First-principles data

Co_Cu substitution at the (101)[010] STGB in θ-CuAl₂ (solute coverage of 1.08 nm⁻²) was studied in GGA-PBEsol (remark: not checked against measurements; a lower structure of the clean boundary exists), where its E_seg at the most stable site vs. the same site type in bulk CuAl₂ (negative if bound) equals -0.19 eV.